Calculated properties

a-GaZnO (Ga:Zn = 2:1), O atom (bonded to 3 Ga; 3.11 Å from the defect) at an O vacancy holding two H (charge +2; as one H on metal and a hydroxyl; the missing O was bonded to 2 Ga and 2 Zn; nearest metals Ga at 1.7 Å, Ga at 2.3 Å, Zn at 2.4 Å, Zn at 2.5 Å and Ga at 3.5 Å)
functional: r2SCAN meta-GGA
remark: not checked against measurements; a learned potential made the glass; without the cell's charged background, about 0.2 eV higher per unit of positive charge; with the core hole its sign may differ
initial-state O 1s binding-energy shift (relative to its element's mean in the defect-free film): -0.31 eV
initial-state O 1s binding-energy shift (relative to the same atom without the defect): 0.21 eV

pristine iridium (111) substrate, Se atom (bonded to 2 H, and to Ir of the surface) of intact adsorbed H2Se, coverage 0.98 per nm²
functional: RPBE ΔSCF on r²SCAN+rVV10 geometries
remark: its lab check passed, but had no case like this; its calibration, in a metal, may not carry over; at best metastable, as a reacted form is lower
core-level Se 3d5/2 binding energy (from the Fermi level, calibrated to one measured line): 55.99 eV

a-GaZnO (Ga:Zn = 5:1), O atom (bonded to 3 Ga; 2.57 Å from the defect) at two interstitial H from a split H2 (charge 0; as one H on metal and a hydroxyl; the metals nearest to either H are Ga at 1.6 Å, Ga at 2.4 Å, Ga at 2.5 Å, Zn at 2.8 Å and Ga at 3.0 Å)
functional: r2SCAN meta-GGA
remark: such values missed their lab check; a learned potential made the glass
quadrupole coupling C_Q of ¹⁷O: 4.26 MHz
field-gradient asymmetry η: 0.78

orthorhombic antipolar Hf$_{0.25}$Zr$_{0.75}$O$_2$ (space group No. 61, Pbca) containing barium on 6.25% of its cation sites and charge-balancing oxygen vacancies on 3.12% of its O sites, stress-free, one quasi-random Zr23Hf7Ba2O62 cell
functional: r²SCAN+rVV10
remark: not checked against measurements
energy relative to the polar Pca21 phase: -23.8 meV per formula unit

the transition state for diffusion of H into the Al-terminated Al3Ti(110) surface, 1.4 H atoms/nm², between its most stable site up to 2.15 Å deep and that 2.15 to 5 Å deep
functional: rev-vdW-DF2
largest displacement of a host atom: 0.29 Å
strain energy of the host lattice: 0.15 eV

gaseous SnF4(NH3), name: amminetetrafluorotin
functional: binary-encounter-Bethe (BEB) theory on G0W0 levels//ωB97X-D3(BJ)
remark: this method missed its lab check
peak total electron-impact ionization cross section: 10.7 Å²

monoclinic hafnium dioxide, pair made of substitutional Lu on the Hf site and substitutional Si on the Hf site, charge -1
functional: r2SCAN meta-GGA
Bader charge of O (mean over 2 atoms 1.3 Å from the defect's centre): -1.50 e
Bader charge of O (one atom 2.4 Å from the defect's centre): -1.50 e
Bader charge of O (one atom 2.5 Å from the defect's centre): -1.36 e
Bader charge of O (one atom 2.6 Å from the defect's centre): -1.32 e
Bader charge of O (one atom 2.9 Å from the defect's centre): -1.37 e
Bader charge of O (one atom 3.0 Å from the defect's centre): -1.52 e

PH$_3$_ads → PH$_2$_ads + H_ads on silicon-terminated Mo$_5$Si$_3$(110)
functional: harmonic transition-state theory on RPBE//rev-vdW-DF2
log10 of the forward rate constant in s⁻¹ (200 °C): 12.8
log10 of the forward rate constant in s⁻¹ (300 °C): 12.9
log10 of the forward rate constant in s⁻¹ (400 °C): 12.9
log10 of the backward rate constant in s⁻¹ (300 °C, per site at unit coverages): 4.4
log10 of the reaction probability per collision from the gas (300 °C): 0.0